Mg$_3$Sn$_{13}$ [No. 229] by PBE → compression modulus 47 GPa
Sm$_2$MnCrO$_6$ [No. 14] by a test of r2SCAN's magnetic order (no splitting calculated) → average altermagnetic spin splitting (HSE06) 0.000 eV